Calculated properties

HfPd4Au4 (I4/mmm) / PBEsol / formation energy: -0.45 eV per atom
Ca2RhF8 (C2/m) / SevenNet-l3i5 (machine-learned potential) / formation energy: -2.86 eV per atom
CoPd₂Al₃ (No. 123) / r2SCAN / formation energy: -0.77 eV per atom
TiTaZnC (No. 160) / GAM (remark: doubtful: it includes the strain energy of another functional's geometry) / formation energy: -0.17 eV per atom
Y6NiSiGe (P-6) / PBEsol / formation energy: -0.50 eV per atom
V₈Al₄CN₃ (No. 164) / LDA (remark: doubtful: it includes the strain energy of another functional's geometry) / formation energy: -0.89 eV per atom
Ca₅YAg₃ (No. 38) / PBEsol / formation energy: -0.17 eV per atom
Mg₄In₃Ga₂ (No. 12) / r2SCAN / formation energy: -0.08 eV per atom
BaAg₂SiS₂Te₂ (No. 5) / PET-OMat-S (machine-learned potential) / formation energy: -0.70 eV per atom
Ba3SrSn2O8 (Amm2) / PBEsol+D3 (remark: doubtful: it includes the strain energy of another functional's geometry) / formation energy: -2.67 eV per atom
V₅FeC₂ (No. 31) / r2SCAN+rVV10 / formation energy: -0.28 eV per atom
ordered Mg₀.₅Cd₀.₅Se₀.₅Te₀.₅ (No. 24) / SOGGA (remark: doubtful: it includes the strain energy of another functional's geometry) / formation energy: -0.66 eV per atom
Hf₃Ta₃W₂C₈ (No. 10) / HSE06 / formation energy: -0.64 eV per atom
TaMoTe₄ (No. 31), 2D form, 1 layer / r2SCAN+D3(BJ) / formation energy: -0.24 eV per atom
Ir₂RhCo₃ (No. 156) / MACE-MPA-0 (machine-learned potential) / formation energy: 0.08 eV per atom
PdNi₅ (No. 164) / PBEsol / formation energy: 0.07 eV per atom
monoclinic CoGe (No. 12) / BEEF-vdW / formation energy: -0.15 eV per atom
HfZrPd2Ge2 (Pmn21) / LDA (remark: doubtful: it includes the strain energy of another functional's geometry) / formation energy: -0.93 eV per atom
Sc4NiPt3Se14 (R-3m) / PBEsol / formation energy: -0.86 eV per atom
trirutile NiTa₂O₆ / WC (remark: doubtful: it includes the strain energy of another functional's geometry) / formation energy: -2.50 eV per atom
Ti₄CoGe₃ (No. 140) / PBEsol / formation energy: -0.66 eV per atom
KNa₂YBrCl₅ (No. 1) / SCAN (remark: doubtful: it includes the strain energy of another functional's geometry) / formation energy: -2.31 eV per atom
9R-BaRuO₃ / PBEsol / formation energy: -1.95 eV per atom
ordered Ba₀.₅Sr₀.₅Fe₂Se₄ (No. 83) / r2SCAN (remark: not the ground state) / formation energy: -0.83 eV per atom
AuCu₄ (No. 139) / MS0 (remark: doubtful: it includes the strain energy of another functional's geometry) / formation energy: -0.01 eV per atom
BeCuSeTe (Cc) / HSE06 (remark: doubtful: it includes the strain energy of another functional's geometry) / formation energy: -0.34 eV per atom
RuCo₂Ni₃Al₆ (No. 25) / MACE-MPA-0 (machine-learned potential) / formation energy: -0.64 eV per atom
TaMo₂ReSe₈ (No. 25) / LDA (remark: doubtful: it includes the strain energy of another functional's geometry) / formation energy: -0.62 eV per atom
Hf₄GaAsN₂ (No. 187) / r2SCAN+SOC (remark: doubtful: it includes the strain energy of another functional's geometry) / formation energy: -1.29 eV per atom
ordered Ni₂Cu₂Al₀.₅In₂.₅ (No. 38) / PBEsol / formation energy: -0.06 eV per atom
MgHfZn₂ (No. 225) / PET-OMat-S (machine-learned potential) / formation energy: -0.13 eV per atom
GeSbTe3 (R3m), sheet, 1 layer / r2SCAN (remark: doubtful: it includes the strain energy of another functional's geometry) / formation energy: -0.03 eV per atom